trigonal YAgTe2 in P-3m1 was studied in HSE06, where its V/N equals 29 Å³/atom.